First-principles data

[r2SCAN with HSE06 band edges] X1-Lu2SiO5, Al-for-Si substitution (AlSi) (remark: further charges may be stable): ZPL (e⁻ capture at q = 0) = 4.86 eV, E_rel (e⁻ capture at q = 0) = 1.24 eV, mean phonon energy of the q → q − 1 electron-capture transition with q = 0 = 64 meV, Huang–Rhys factor S (lower bound, electron capture, q = 0) = 19.5, classical barrier for electron capture by multiphonon emission at a center of charge 0 = 2.63 eV, emission maximum assuming radiative electron capture by a center of charge 0 = 3.62 eV
[r2SCAN] langasite-type Ba3Ga3NbSi2O14, neutral O vacancy defect (VO), 6g (0.11, 0.89, 0.77), oxygen-rich growth: energy of formation = 4.78 eV
[HSE06] SrGe0.625Si0.375O3 in No. 15, substitutionally disordered alloy: calculated E_g (with SOC) = 5.51 eV, calculated minimum direct energy gap = 5.64 eV, calculated band gap bowing parameter = 0.88 eV
[r2SCAN] Ba4InIrO8 in No. 65, (010) surface, top layer O, then Ba2O: scalar surface stress ½ Tr f (positive if tensile) = 1.3 N/m